{"formula": "rhombohedral Sr2SI2", "sg": "No. 166", "xc": "mBJ", "hole mass (harmonic mean over directions) [m_e]": 0.965}
{"formula": "triclinic Nb2PtS6", "sg": "No. 1", "xc": "r²SCAN+D3(BJ)", "volume [Å³ per atom]": 19.4}
{"formula": "orthorhombic Al3In3PSb5", "sg": "No. 25", "case": "keeping the In3Ga3PSb5 lattice", "xc": "DFT-PBEsol", "mean distance to the nearest neighbour [Å]": 2.846, "mean distance from the Al site to its first shell of neighbours [Å]": 2.952}
{"formula": "hexagonal InZr4MgC2", "sg": "No. 187", "xc": "PET-OMat-S (machine-learned potential)", "volume [Å³ per atom]": 18.8}
{"formula": "KCN", "sg": "R3m", "xc": "DFT-PBEsol", "mean electron effective mass [electron masses]": 0.93}
{"formula": "Co9B2Ge4", "sg": "I-42m", "xc": "DFT-PBEsol", "volume [Å³ per atom]": 10.5}
{"formula": "cubic SnHf3", "sg": "No. 221", "xc": "hybrid DFT (HSE06)", "volume [Å³ per atom]": 21.4}
{"formula": "hexagonal V2SiN2S2", "sg": "No. 187", "xc": "DFT (r2SCAN)", "formation energy [eV per atom]": -0.99}
{"formula": "zinc-blende ZnO", "case": "sheared by +3.38% between the [110] and [001] axes", "xc": "DD-RSH-CAM", "extinction coefficient at 589 nm": 0.000, "refractive index at 193 nm": 1.881, "extinction coefficient at 193 nm": 0.427, "experiment": "unstrained ZnO (P63mc): refractive index = 2 (visible)"}
{"formula": "trigonal ordered Hf0.8Ti0.2SSe", "sg": "No. 156", "xc": "r²SCAN+D3(BJ)", "volume [Å³ per atom]": 23.2}
{"formula": "trigonal Co10WNb", "sg": "No. 149", "case": "under 3 GPa", "xc": "DFT (r2SCAN)", "calculated band gap [eV]": 0.00}
{"formula": "tetragonal PdIr5", "sg": "No. 123", "xc": "DFT-PBEsol", "remark": "without LO-TO splitting", "highest zone-center phonon frequency [cm⁻¹]": 206}
{"formula": "C2N2S2Se", "sg": "Pnma", "case": "at 1.5 GPa", "xc": "DFT (LDA)", "mean electron effective mass [electron masses]": 0.65}
{"formula": "tetragonal RhIn2", "sg": "No. 140", "xc": "AM05", "remark": "doubtful: it includes the strain energy of another functional's geometry", "formation energy [eV per atom]": -0.34}
{"formula": "tetragonal Pt4TaCa2Si3", "sg": "No. 115", "xc": "hybrid DFT (HSE06)", "formation energy [eV per atom]": -0.94}
{"formula": "rhombohedral Pb7S3Se3Te", "sg": "No. 160", "case": "biaxially strained by -1% in the (0001) plane", "xc": "DFT (r2SCAN)", "energy relative to the unstrained cell [meV/atom]": 1.480, "mean in-plane stress, positive in tension [GPa]": -0.788}